Simulation summary

1. tetragonal Hf2NiPt9 (P4/mmm, no. 123): r²SCAN max. atomic-sphere spin moment m_s 1.34 μ_B
2. monoclinic YAlSe3 (Pm, no. 6): r2SCAN+rVV10 Pugh ratio (K/G) 1.74, longitudinal elastic wave velocity (v_l) 3.69 km s⁻¹, transverse wave speed c_T 2.10 km s⁻¹, average elastic wave velocity v_m 2.34 km s⁻¹, Θ_D 230 K, κ_L,min 0.48 W m⁻¹ K⁻¹
3. hexagonal Cu6SnGe (P-6m2, no. 187): r²SCAN zz component of the Ge electric-field-gradient tensor in its principal axis system -1.39 ×10²¹ V/m², Ge-site field-gradient asymmetry parameter 0.00, Ge quadrupolar coupling constant C_Q (absolute value) 6.60 MHz, highest Ge NQR frequency 1.10 MHz
4. K2BC3N3 (Fdd2): r²SCAN energy above the convex hull 344 meV atom⁻¹, E_coh 5.31 eV per atom, crystal density 1.74 g/cm3 [experimental value: K2BC3N3 (orthorhombic): density = 1.749 g/cm³ (150 K, calculated from X-ray cell)]
5. hexagonal Sc4GeSiC2 (P-6m2, no. 187): r²SCAN single-crystal elastic constant C11 214 GPa, single-crystal elastic constant C12 65.2 GPa, single-crystal elastic constant C13 47.0 GPa, single-crystal elastic constant C33 247 GPa, single-crystal elastic constant C44 75.4 GPa
6. trigonal MoMnInC (P-3m1, no. 164): r²SCAN real part of the relative permittivity at 633 nm 5.9, imaginary part of the dielectric function at 633 nm 23
7. tetragonal Eu3Bi2S4F4 (I4/mmm, no. 139): r2SCAN+rVV10 spin contribution to the total magnetic moment with SOC 20.20 μB per formula unit
8. monoclinic LaYCrN4 (P21/m, no. 11): r²SCAN ΔE(VB1–VB2) 0.34 eV